Computed values

compound & symmetry & method & volume [Å³/atom] \\
\hline
Hg2TeSe & Cmmm & r2SCAN+rVV10 & 33.5 \\
Sr$_{4}$NiO$_{5}$ & #83 & r2SCAN+U & 15.3 \\